First-principles data

Compound & Space group & System & Method & Remark & Result \\
\hline
rock salt scandium monoantimonide & #225 & r2SCAN structure & HSE06 + Boltzmann transport with a constant mean free path & the same calculation in r2SCAN missed its lab check; without dispersion, so weakly bound layers or chains may lie too far apart; the mean Hall coefficient's sign depends on the scattering that is assumed & normal Hall coefficient at 295 K (low field, negative for n-type conduction) -6.53 ×10⁻¹⁰ m³/C \\
pyrite-type copper ditelluride & - & r2SCAN structure & r2SCAN with spin–orbit coupling + Boltzmann transport with a constant relaxation time & the same calculation in r2SCAN missed its lab check on Hall coefficients for a constant mean free path & normal Hall coefficient at 295 K (low field, negative for n-type conduction) 0.883 ×10⁻¹⁰ m³/C \\
CsCl-type ruthenium monoaluminide & - & r2SCAN structure & r2SCAN with spin–orbit coupling + Boltzmann transport with a constant mean free path & the same calculation in r2SCAN missed its lab check & normal Hall coefficient at 295 K (low field, negative for n-type conduction) 1.40 ×10⁻¹⁰ m³/C \\
PtPb$_{4}$ & #125 & r2SCAN structure & PBEsol + Boltzmann transport with a constant mean free path & the same calculation in r2SCAN missed its lab check; the mean Hall coefficient's sign depends on the scattering that is assumed & low-field Hall coefficient R$_{0}$ for H ∥ a at T = 295 K -2.36 ×10⁻¹⁰ m³/C; ordinary part of the weak-field Hall coefficient at 295 K for H//c (R$_{H}$ < 0 if electron-like) -5.15 ×10⁻¹⁰ m³/C; orientation-averaged normal Hall coefficient at 295 K (low field, negative for n-type conduction) -3.29 ×10⁻¹⁰ m³/C \\
Nb$_{4}$N$_{5}$ & #87 & r2SCAN structure & HSE06 + Boltzmann transport with a constant relaxation time & the same calculation in r2SCAN missed its lab check on Hall coefficients for a constant mean free path; so anisotropic that a polycrystal's value can lie far from the mean & low-field Hall coefficient R$_{0}$ for H ∥ a at T = 295 K -1.31 ×10⁻¹⁰ m³/C; ordinary part of the weak-field Hall coefficient at 295 K for H//c (R$_{H}$ < 0 if electron-like) -8.39 ×10⁻¹⁰ m³/C; orientation-averaged normal Hall coefficient at 295 K (low field, negative for n-type conduction) -3.67 ×10⁻¹⁰ m³/C \\
Chevrel phase InMo6Se8 & R-3 & r2SCAN structure & r2SCAN with spin–orbit coupling + Boltzmann transport with a constant mean free path & the same calculation in r2SCAN missed its lab check; a component's sign depends on the scattering that is assumed & low-field Hall coefficient R$_{0}$ for H ∥ a at T = 295 K 1.82 ×10⁻¹⁰ m³/C; ordinary part of the weak-field Hall coefficient at 295 K for H//c (R$_{H}$ < 0 if electron-like) -6.34 ×10⁻¹⁰ m³/C; orientation-averaged normal Hall coefficient at 295 K (low field, negative for n-type conduction) -0.901 ×10⁻¹⁰ m³/C \\
Hf$_{6}$NiSb$_{2}$ & #189 & r2SCAN structure & r2SCAN with spin–orbit coupling + Boltzmann transport with a constant mean free path & the same calculation in r2SCAN missed its lab check; so anisotropic that a polycrystal's value can lie far from the mean & low-field Hall coefficient R$_{0}$ for H ∥ a at T = 295 K -0.757 ×10⁻¹⁰ m³/C; ordinary part of the weak-field Hall coefficient at 295 K for H//c (R$_{H}$ < 0 if electron-like) 71.3 ×10⁻¹⁰ m³/C; orientation-averaged normal Hall coefficient at 295 K (low field, negative for n-type conduction) 23.3 ×10⁻¹⁰ m³/C \\
AuAl & #11 & r2SCAN structure, axes b < a < c & HSE06 + Boltzmann transport with a constant relaxation time & the same calculation in r2SCAN missed its lab check on Hall coefficients for a constant mean free path; a component's sign depends on the scattering that is assumed; so anisotropic that a polycrystal's value can lie far from the mean & orientation-averaged normal Hall coefficient at 295 K (low field, negative for n-type conduction) -0.093 ×10⁻¹⁰ m³/C \\
BaCu6As2 & P4/mmm & r2SCAN structure & HSE06 + Boltzmann transport with a constant relaxation time & the same calculation in r2SCAN missed its lab check on Hall coefficients for a constant mean free path & low-field Hall coefficient R$_{0}$ for H ∥ a at T = 295 K 5.23 ×10⁻¹⁰ m³/C; ordinary part of the weak-field Hall coefficient at 295 K for H//c (R$_{H}$ < 0 if electron-like) -5.36 ×10⁻¹⁰ m³/C; orientation-averaged normal Hall coefficient at 295 K (low field, negative for n-type conduction) 1.70 ×10⁻¹⁰ m³/C \\
B19 MoRh & #51 & r2SCAN structure, axes b < a < c & r2SCAN with spin–orbit coupling + Boltzmann transport with a constant mean free path & the same calculation in r2SCAN missed its lab check; the lattice has imaginary phonons at 295 K in one or more functionals & low-field Hall coefficient R$_{0}$ for H ∥ a at T = 295 K 1.74 ×10⁻¹⁰ m³/C; ordinary Hall coefficient for B ∥ b and ω$_{cτ}$ ≪ 1 at 295 K (R$_{H}$ < 0 for electrons) 2.00 ×10⁻¹⁰ m³/C; ordinary part of the weak-field Hall coefficient at 295 K for H//c (R$_{H}$ < 0 if electron-like) 0.633 ×10⁻¹⁰ m³/C; orientation-averaged normal Hall coefficient at 295 K (low field, negative for n-type conduction) 1.46 ×10⁻¹⁰ m³/C \\
hexagonal Mg$_{2}$Ni & #180 & r2SCAN structure & PBEsol + Boltzmann transport with a constant mean free path & the same calculation in r2SCAN missed its lab check; the mean Hall coefficient's sign depends on the scattering that is assumed & low-field Hall coefficient R$_{0}$ for H ∥ a at T = 295 K -1.04 ×10⁻¹⁰ m³/C; ordinary part of the weak-field Hall coefficient at 295 K for H//c (R$_{H}$ < 0 if electron-like) -2.53 ×10⁻¹⁰ m³/C; orientation-averaged normal Hall coefficient at 295 K (low field, negative for n-type conduction) -1.54 ×10⁻¹⁰ m³/C \\
Ti$_{2}$PbC MAX phase & - & r2SCAN structure & PBEsol + Boltzmann transport with a constant relaxation time & the same calculation in r2SCAN missed its lab check on Hall coefficients for a constant mean free path; so anisotropic that a polycrystal's value can lie far from the mean & low-field Hall coefficient R$_{0}$ for H ∥ a at T = 295 K -5.49 ×10⁻¹⁰ m³/C; ordinary part of the weak-field Hall coefficient at 295 K for H//c (R$_{H}$ < 0 if electron-like) -2.31 ×10⁻¹⁰ m³/C; orientation-averaged normal Hall coefficient at 295 K (low field, negative for n-type conduction) -4.43 ×10⁻¹⁰ m³/C \\
Pt$_{2}$Al & #62 & r2SCAN structure, axes b < a < c & r2SCAN + Boltzmann transport with a constant mean free path & this method missed its lab check; a component's sign depends on the scattering that is assumed; the bands' parts of the mean Hall coefficient nearly cancel, so unequal scattering could change even its sign & low-field Hall coefficient R$_{0}$ for H ∥ a at T = 295 K 1.20 ×10⁻¹⁰ m³/C; ordinary Hall coefficient for B ∥ b and ω$_{cτ}$ ≪ 1 at 295 K (R$_{H}$ < 0 for electrons) 2.64 ×10⁻¹⁰ m³/C; ordinary part of the weak-field Hall coefficient at 295 K for H//c (R$_{H}$ < 0 if electron-like) -0.614 ×10⁻¹⁰ m³/C; orientation-averaged normal Hall coefficient at 295 K (low field, negative for n-type conduction) 1.07 ×10⁻¹⁰ m³/C \\
TaNiP & #62 & r2SCAN structure, axes b < a < c & LAK + Boltzmann transport with a constant mean free path & the same calculation in r2SCAN missed its lab check & low-field Hall coefficient R$_{0}$ for H ∥ a at T = 295 K 19.1 ×10⁻¹⁰ m³/C; ordinary Hall coefficient for B ∥ b and ω$_{cτ}$ ≪ 1 at 295 K (R$_{H}$ < 0 for electrons) 37.2 ×10⁻¹⁰ m³/C; ordinary part of the weak-field Hall coefficient at 295 K for H//c (R$_{H}$ < 0 if electron-like) -10.1 ×10⁻¹⁰ m³/C; orientation-averaged normal Hall coefficient at 295 K (low field, negative for n-type conduction) 15.4 ×10⁻¹⁰ m³/C \\
Na$_{3}$Hg$_{2}$ & #136 & r2SCAN structure & r2SCAN with spin–orbit coupling + Boltzmann transport with a constant mean free path & the same calculation in r2SCAN missed its lab check; so anisotropic that a polycrystal's value can lie far from the mean & low-field Hall coefficient R$_{0}$ for H ∥ a at T = 295 K 2.64 ×10⁻¹⁰ m³/C; ordinary part of the weak-field Hall coefficient at 295 K for H//c (R$_{H}$ < 0 if electron-like) -17.0 ×10⁻¹⁰ m³/C; orientation-averaged normal Hall coefficient at 295 K (low field, negative for n-type conduction) -3.90 ×10⁻¹⁰ m³/C \\
α-elemental magnesium & - & r2SCAN structure & HSE06 + Boltzmann transport with a constant mean free path & the same calculation in r2SCAN missed its lab check; a component's sign depends on the scattering that is assumed & low-field Hall coefficient R$_{0}$ for H ∥ a at T = 295 K -0.222 ×10⁻¹⁰ m³/C; ordinary part of the weak-field Hall coefficient at 295 K for H//c (R$_{H}$ < 0 if electron-like) 0.064 ×10⁻¹⁰ m³/C; orientation-averaged normal Hall coefficient at 295 K (low field, negative for n-type conduction) -0.126 ×10⁻¹⁰ m³/C \\
Li2Ta3N5 & C2/m & r2SCAN structure, axes b < c < a & r2SCAN with spin–orbit coupling + Boltzmann transport with a constant relaxation time & the same calculation in r2SCAN missed its lab check on Hall coefficients for a constant mean free path; so anisotropic that a polycrystal's value can lie far from the mean & orientation-averaged normal Hall coefficient at 295 K (low field, negative for n-type conduction) -3.84 ×10⁻¹⁰ m³/C \\
orthorhombic BaNi$_{2}$P$_{4}$ & - & r2SCAN structure, axes a < b < c & r2SCAN + Boltzmann transport with a constant mean free path & this method missed its lab check & low-field Hall coefficient R$_{0}$ for H ∥ a at T = 295 K 3.24 ×10⁻¹⁰ m³/C; ordinary Hall coefficient for B ∥ b and ω$_{cτ}$ ≪ 1 at 295 K (R$_{H}$ < 0 for electrons) 7.00 ×10⁻¹⁰ m³/C; ordinary part of the weak-field Hall coefficient at 295 K for H//c (R$_{H}$ < 0 if electron-like) 2.84 ×10⁻¹⁰ m³/C; orientation-averaged normal Hall coefficient at 295 K (low field, negative for n-type conduction) 4.36 ×10⁻¹⁰ m³/C \\
Y$_{5}$S$_{7}$ & #12 & r2SCAN structure, axes b < c < a & LAK + Boltzmann transport with a constant relaxation time & the same calculation in r2SCAN missed its lab check on Hall coefficients for a constant mean free path; a component's sign depends on the scattering that is assumed; so anisotropic that a polycrystal's value can lie far from the mean & orientation-averaged normal Hall coefficient at 295 K (low field, negative for n-type conduction) -11.8 ×10⁻¹⁰ m³/C \\
LaIrIn$_{2}$ & #63 & r2SCAN structure, axes a < c < b & HSE06 + Boltzmann transport with a constant mean free path & the same calculation in r2SCAN missed its lab check; the mean Hall coefficient's sign depends on the scattering that is assumed & low-field Hall coefficient R$_{0}$ for H ∥ a at T = 295 K -5.52 ×10⁻¹⁰ m³/C; ordinary Hall coefficient for B ∥ b and ω$_{cτ}$ ≪ 1 at 295 K (R$_{H}$ < 0 for electrons) 1.35 ×10⁻¹⁰ m³/C; ordinary part of the weak-field Hall coefficient at 295 K for H//c (R$_{H}$ < 0 if electron-like) -1.99 ×10⁻¹⁰ m³/C; orientation-averaged normal Hall coefficient at 295 K (low field, negative for n-type conduction) -2.05 ×10⁻¹⁰ m³/C \\
LaTiGe3 & P63/mmc & r2SCAN structure & r2SCAN + Boltzmann transport with a constant relaxation time & this method missed its lab check on Hall coefficients for a constant mean free path; a component's sign depends on the scattering that is assumed & low-field Hall coefficient R$_{0}$ for H ∥ a at T = 295 K 0.513 ×10⁻¹⁰ m³/C; ordinary part of the weak-field Hall coefficient at 295 K for H//c (R$_{H}$ < 0 if electron-like) -3.31 ×10⁻¹⁰ m³/C; orientation-averaged normal Hall coefficient at 295 K (low field, negative for n-type conduction) -0.761 ×10⁻¹⁰ m³/C \\
YAl2Ge2 & P-3m1 & r2SCAN structure & PBEsol + Boltzmann transport with a constant mean free path & the same calculation in r2SCAN missed its lab check; so anisotropic that a polycrystal's value can lie far from the mean & low-field Hall coefficient R$_{0}$ for H ∥ a at T = 295 K -7.33 ×10⁻¹⁰ m³/C; ordinary part of the weak-field Hall coefficient at 295 K for H//c (R$_{H}$ < 0 if electron-like) -1.29 ×10⁻¹⁰ m³/C; orientation-averaged normal Hall coefficient at 295 K (low field, negative for n-type conduction) -5.32 ×10⁻¹⁰ m³/C \\
SrRu2P2 & I4/mmm & r2SCAN structure & PBEsol + Boltzmann transport with a constant relaxation time & the same calculation in r2SCAN missed its lab check on Hall coefficients for a constant mean free path & low-field Hall coefficient R$_{0}$ for H ∥ a at T = 295 K 4.25 ×10⁻¹⁰ m³/C; ordinary part of the weak-field Hall coefficient at 295 K for H//c (R$_{H}$ < 0 if electron-like) -6.80 ×10⁻¹⁰ m³/C; orientation-averaged normal Hall coefficient at 295 K (low field, negative for n-type conduction) 0.565 ×10⁻¹⁰ m³/C \\
Ni$_{6}$Si$_{2}$B & #189 & r2SCAN structure & r2SCAN + Boltzmann transport with a constant relaxation time & this method missed its lab check on Hall coefficients for a constant mean free path; so anisotropic that a polycrystal's value can lie far from the mean & low-field Hall coefficient R$_{0}$ for H ∥ a at T = 295 K 1.55 ×10⁻¹⁰ m³/C; ordinary part of the weak-field Hall coefficient at 295 K for H//c (R$_{H}$ < 0 if electron-like) -1.79 ×10⁻¹⁰ m³/C; orientation-averaged normal Hall coefficient at 295 K (low field, negative for n-type conduction) 0.441 ×10⁻¹⁰ m³/C \\